Formula	Symmetry	Theory	Remark	Result
AgZn2GaO4	Aem2	SevenNet-0 (machine-learned potential)	-	Hill shear modulus 28.98 GPa; VRH Young's modulus 80.12 GPa; maximum phonon frequency at Γ (simulation cell) 588.9 1/cm; energy per atom referenced to the I-42m atomic arrangement 33.61 meV/atom; Voigt-Reuss-Hill Poisson ratio ν_VRH 0.382; longitudinal sound speed in the polycrystalline material 5.109 km s⁻¹
Hg5ZnS2Te4	P3m1	SOGGA	-	Hill shear modulus 14.75 GPa; VRH Young's modulus 40.18 GPa; elastic stiffness coefficient c11 71.61 GPa; elastic stiffness coefficient c12 36.61 GPa; elastic stiffness coefficient c13 34.51 GPa; elastic stiffness coefficient c33 83.25 GPa
BaMn2PBi	I4mm	MACE-MPA-0 (machine-learned potential)	not the ground state	Hill shear modulus 30.34 GPa; VRH Young's modulus 76.50 GPa; elastic stiffness coefficient c11 72.95 GPa; elastic stiffness coefficient c12 30.45 GPa; elastic stiffness coefficient c13 47.58 GPa; elastic stiffness coefficient c33 99.13 GPa
Nb2Ru	I4/mmm	PET-OMAD-S (machine-learned potential)	-	Hill shear modulus 56.14 GPa; VRH Young's modulus 154.4 GPa; elastic stiffness coefficient c11 270.9 GPa; elastic stiffness coefficient c12 201.4 GPa; elastic stiffness coefficient c13 153.6 GPa; elastic stiffness coefficient c33 296.6 GPa